Calculated properties

W3Te2S4 [Cm, no. 8] by r2SCAN+D4 → net magnetization 0.00 μB/atom
BiVI5Br [Cc] by r2SCAN+rVV10 → net magnetization 0.25 μB/atom
NaIn4Br5 [Cmcm, no. 63] by r2SCAN+rVV10 → net magnetization 0.00 μB/atom
NaLiPtBi [F-43m, no. 216] by r²SCAN → net magnetization 0.00 μB/atom